First-principles data

barium titanium tin oxide Ba<sub>4</sub>TiSn<sub>3</sub>O<sub>12</sub> [Im-3m]; rigid-ion Morse (force field); Debye characteristic temperature from elastic data: 501.7 K
AlCuHfO<sub>6</sub>Ti [R3]; MACE-MPA-0 (machine-learned potential); Debye characteristic temperature from elastic data: 482.6 K
ordered In<sub>0.5</sub>Ga<sub>0.5</sub>Sb<sub>0.75</sub>P<sub>0.25</sub> [R3m]; PET-MAD-S 1.6 (machine-learned potential); Debye characteristic temperature from elastic data: 226.5 K
Ge<sub>2</sub>Ir<sub>3</sub>PtSi<sub>2</sub> [Pm]; MACE-MPA-0 (machine-learned potential); Debye characteristic temperature from elastic data: 331.8 K